Formula	System	Functional	Remark	Infrared intensity (per cell, field normal to the surface) [km/mol]
hydroxylated α-cristobalite SiO2(101) (single silanols, 4.9 OH/nm²)	band of the Si-O stretch of O bonded to Hf and Si (mixed with the bend of OH bonded to Hf and Si; one mode per cell) at the reacting site after the step O-HfCl3* + N2H4 → O-HfCl2(NHNH2)* + HCl (earlier: HfCl4 binds at O-H and loses Cl as HCl), computational cell 1.6 nm² in area	r2SCAN+rVV10	not checked against measurements; the product may have lower forms	95